Computed values

Sn4CdSe5, (001) surface slab, roughly 15 Å in thickness, a {100} face of the cubic parent, outermost selenium substituted with tellurium by hybrid DFT (HSE06) (remark: doubtful) => workfunction 4.12 eV
Ag2La4O (space group #139), (001) face, 15.1 Å slab by WC => workfunction 1.63 eV
NbZrO4 (space group #12), (001) face, 19.2 Å slab by HISS (remark: doubtful: a missing or small moment may come from starting with too little spin, or none) => workfunction 2.32 eV
RhTa5 (space group #65), (010) face, 6.8 Å slab by hybrid DFT (HSE06) => workfunction 4.86 eV
Zr4TaC4 (space group I4/m), (100) surface, 3.6 Å film by DFT (PBEsol) => workfunction 3.35 eV
Al3V4 (space group #139), (100) face, 7.8 Å slab by HISS => workfunction 3.41 eV
HfV3C4 (space group R-3m), (11-20) surface, 7.5 Å film by r2SCAN+SOC => workfunction 3.82 eV
PdTa2 (space group #129), (100) face, 8.2 Å slab by DFT (r2SCAN) => workfunction 3.93 eV
Ba5Sr4Mg (space group P4/mmm), (110) surface, 12.3 Å film by hybrid DFT (HSE06) => workfunction 2.42 eV
Mo8Ru (space group I4/mmm), (110) surface, 19.8 Å film by DFT (r2SCAN) => workfunction 4.78 eV
Ca3PtAl3Sn2 (space group P-62m), (10-10) surface, 6.3 Å film by DFT-LDA => workfunction 3.73 eV
Ni8Sb (space group #139), (101) face, 12.9 Å slab by GAM (remark: doubtful) => workfunction 4.43 eV